Within rev-vdW-DF2, the surface step Mo(CH2CHCH2)* + O* → Mo* + CH2CH(CH2)O* on the Mo(111) surface (remark: this method missed its lab check; the saddle has no imaginary mode on a rigid slab; the saddle is only one stage's, and another may be higher; DFT didn't follow the whole path) is found to have an E_act vs. separately adsorbed reactants of 2.12 eV.

Within RPBE//rev-vdW-DF2, the reaction Ru(Cp)* + O* → Ru(cyclo[CCHCHCHCH])* + OH* on Ru(0001) is found to have an E_act vs. separately adsorbed reactants of 2.13 eV.